Calculated properties

Crystal & Symmetry & System & Theory & Remark & Energy of substitution [eV] \\
\hline
CsCl-type ZnZr & - & $\mathrm{Cu_{Zn}}$ center, 1-in-16 replacement & DFT-HSE06 & doubtful: it includes the strain energy of another functional's geometry & 0.51 \\
Zr3PtPd2Zn3 & P31m & Ag substituting for Pd, 1 in 6 & DFT-HSE06 & doubtful: it includes the strain energy of another functional's geometry & 1.77 \\
Pb$_2$MgSe$_3$ & #164 & $\mathrm{Cl_{Se}}$ center (site 3 of 4), 1-in-18 replacement & WC & doubtful: it includes the strain energy of another functional's geometry & -0.27 \\
In4PAs3 & Pm & Si substituting for P, 1 in 4 & MS-B86bl & doubtful: it includes the strain energy of another functional's geometry & 1.58 \\
titanium aluminum carbide 312 MAX phase & - & $\mathrm{Pb_{Ti}}$ center (6-fold site), 1-in-24 replacement & BEEF-vdW & doubtful: it includes the strain energy of another functional's geometry & 8.67 \\
Te4O9 & R-3 & Al substituting for Te (6-fold site), 1 in 8 & SOGGA11 & doubtful: it includes the strain energy of another functional's geometry & -1.34 \\
W$_2$La$_2$O$_9$ & #2 & $\mathrm{Lu_{W}}$ center (6-fold site), 1-in-4 replacement & DFT-HSE06 & doubtful & 4.40 \\
Sr2LaCu9 & C2/m & Li substituting for Cu (site 3 of 3), 1 in 27 & DFT-r2SCAN & - & 0.21 \\